## clean (110) surface of molybdenum in comparison with amorphous SiO₂ bearing 4.1 OH per square nanometer, initial uptake of HfCl4 after the inhibitor acetic acid (100 Pa; a layer with a one-molecule gap in each cell wherever it stays), at 10 Pa precursor
transition-state theory on optB88-vdW//r²SCAN+rVV10 (no better than guessing on published processes) results
remark: r2SCAN+rVV10 missed its lab check on sticking probabilities; first steps on ideal surfaces, not a film's selectivity; one patch of a glass that a learned potential made; the slab has a lower form; this approach missed its lab check on selectivity; uptake on SiO2 may be too low
log10 of the uptake rate ratio of Mo(110) to SiO₂ at 150 °C: 0.0